Computed values

Ni3Ag6In2 (C2/m) was studied in MS1 (remark: doubtful: it includes the strain energy of another functional's geometry), where its formation energy from the elements equals 0.1 eV/atom.

Within r2SCAN meta-GGA, CaAg2GeO4 (I222) is found to have a formation energy from the elements of -1.5 eV/atom.